{"formula": "O_ad on the Se-terminated surface of free-standing monolayer MoSSe (Janus 2H)", "xc": "r2SCAN+rVV10 + spin-orbit coupling", "remark": "such values missed their lab check", "(0/−) defect level above the top of the valence band [eV]": 2.12, "(0/−) defect level below the bottom of the conduction band [eV]": -0.52, "defect level ε(0/-1) with respect to the vacuum level [eV]": -3.70}
{"formula": "ordered Hf0.5Zr0.5O2", "sg": "P2_1", "case": "hydrogen on the oxygen site, ordered alloy, Wyckoff position 2a, neighbors: 2 Zr + 1 Hf + 1 O, mean distance 2.21 Å", "xc": "hybrid DFT (HSE06)", "remark": "the carriers may be the host's own; the host's gap may be too narrow; this method missed its lab check", "(+/−) defect level above the top of the valence band [eV]": 4.97, "(+/−) defect level below the bottom of the conduction band [eV]": 0.77}
{"formula": "α-germanium(II) telluride", "case": "nickel on the germanium site", "xc": "hybrid DFT (HSE06)", "remark": "spin-orbit coupling matters here, and is left out; less sure for a partly filled d or f shell; a charge may not be stable; this method missed its lab check", "(0/2−) defect level above the top of the valence band [eV]": 0.45, "(0/2−) defect level below the bottom of the conduction band [eV]": 0.28}
{"formula": "Mn_Zr in free-standing monolayer 1T-ZrS2", "xc": "dielectric-dependent range-separated hybrid r2SCAN", "remark": "the defect holds the carrier little better than the perfect sheet does; such values missed their lab check", "(2+/0) defect level above the top of the valence band [eV]": 0.42, "(2+/0) defect level below the bottom of the conduction band [eV]": 2.44, "defect level ε(+2/0) with respect to the vacuum level [eV]": -7.08}